| Crystal | Symmetry | Case | Functional | Remark | E_form (EF at midgap) [eV] |
|---|---|---|---|---|---|
| β-V2O5 | P2_1/m | H(i) center, in equilibrium with the phases into which the crystal would decompose | r2SCAN+rVV10 with HSE06 band edges | further charges may be stable | -0.61 |
| CsSbF4 | Pbam | Sr on Cs's site, site 4h at 0.14 0.76 0.5, in the growth that favours it most | r2SCAN with HSE06 band edges | - | 1.05 |
| monoclinic Sc2GeTe4 | C2/m | Pm(Sc) center, in the growth that favours it most | r2SCAN+rVV10 with HSE06 band edges | - | 0.56 |
| hexagonal BaAgAs | P6_3/mmc | As(i) center, in the growth that favours it most | r2SCAN+rVV10 with HSE06 band edges | further charges may be stable | 1.29 |
| Bi12GeO20 | I23 | N on O's site, site 8c at 0.3 0.3 0.3, in the growth that favours it most | r2SCAN with HSE06 band edges | further charges may be stable | 2.75 |
| Li3AlN2 | Ia-3 | interstitial Li, in the growth that favours it most | r2SCAN with HSE06 band edges | - | 1.01 |
| monoclinic Ca2Ge3O8 | C2/m | H(i) center, in the growth that favours it most | r2SCAN with HSE06 band edges | further charges may be stable | 0.42 |
| tetragonal LiTlS | P4/nmm | Cl(S) center, in the growth that favours it most | r2SCAN+rVV10 with HSE06 band edges | - | -0.15 |
| monoclinic Ba(N3)2 | P2_1/m | V(Ba) center, in equilibrium with the phases into which the crystal would decompose | r2SCAN with HSE06 band edges | further charges may be stable | 4.60 |
| Ca2B6O11 | P21/c | B vacancy, site 4e at 0.2 0.24 0.31, in the growth that favours it most | r2SCAN with HSE06 band edges | further charges may be stable | 1.88 |
| monoclinic Bi6ZnO7(PO4)2 | C2 | Er(Bi) center, site 4c at 0.03 0.54 0.74, in the growth that favours it most | r2SCAN with HSE06 band edges | - | 0.66 |
| Ca(SCN)2 | C2/c | S on N's site, in equilibrium with the phases into which the crystal would decompose | r2SCAN with HSE06 band edges | - | 2.24 |
| cubic CaIn2O4 | Fd-3m | F(O) center, in the growth that favours it most | r2SCAN with HSE06 band edges | - | -0.30 |
| stannite-type Cu2CdSnSe4 | - | Mg(Cu) center, in the growth that favours it most | r2SCAN with HSE06 band edges | further charges may be stable | 0.15 |
| 2H-MoSe2 | - | Ta(Mo) center, in the growth that favours it most | r2SCAN+rVV10 with HSE06 band edges | The perfect crystal gains by a distortion that a defect or a carrier set off in another calculation, so it is probably unstable at 0 K, and these numbers are for the undistorted form | -0.25 |
| monoclinic CdSO4·H2O | P2_1/c | C(O) center, site 4e at 0.11 0.74 0.61, in the growth that favours it most | r2SCAN with HSE06 band edges | - | 4.54 |
| AgAlSiSe4 | I-4 | P on Si's site, in the growth that favours it most | r2SCAN+rVV10 with HSE06 band edges | - | 1.20 |
| spinel MgSc2Se4 | - | Sc(Mg) center, in the growth that favours it most | r2SCAN with HSE06 band edges | - | 0.00 |
| SrAl2GeO6 | C2/c | Ga on Ge's site, in the growth that favours it most | r2SCAN with HSE06 band edges | further charges may be stable | 0.98 |
| orthorhombic Au2O3 | Fdd2 | Cl(O) center, site 8a at 0 0 0.06, in equilibrium with the phases into which the crystal would decompose | r2SCAN with HSE06 band edges | - | 1.73 |
| orthorhombic BaP4Te2 | Pnma | As(P) center, site 4c at 0.38 0.25 0.12, in the growth that favours it most | r2SCAN+rVV10 with HSE06 band edges | further charges may be stable | 0.08 |
| orthorhombic LiMg2InSe4 | Pmn2_1 | Sn(In) center, in the growth that favours it most | r2SCAN+rVV10 with HSE06 band edges | - | 0.27 |
| monoclinic ZrO2 | - | Zn(Zr) center, in the growth that favours it most | r2SCAN with HSE06 band edges | further charges may be stable | 1.04 |
| monoclinic Ba2LaTaO6 | P2_1/c | Ti(Ta) center, in the growth that favours it most | r2SCAN with HSE06 band edges | further charges may be stable | 0.12 |